First-principles data

Nb3TeBr7 [P3m1, No. 156] was studied in derived from G₀W₀@r²SCAN, where its calculated G0W0 band gap equals 1.48 eV.